DFT results

With DFT-PBE, we obtain for Br3F10K3 in Cmmm, No. 65 a density of 2.07 g/cm³, an energy above competing phases of 15 meV/atom and a cohesive energy of 2.82 eV/atom.

With r²SCAN+U, we obtain for GeLa2MnO6 in R-3, No. 148 a density of 6.76 g/cm³ and an energy above competing phases of 4 meV/atom.

With DFT (r2SCAN), we obtain for Fe2NiB3 in P21/m a density of 6.98 g/cm³, an energy above competing phases of 20 meV/atom, a cohesive energy of 5.67 eV/atom and a states at Fermi level of 0.34 per eV per atom.

Calculations on Mg(ClO4)2·4H2O in C2/m, No. 12 with r²SCAN+rVV10 yield a density of 2.20 g/cm³, an energy above competing phases of 54 meV/atom and a cohesive energy of 3.34 eV/atom.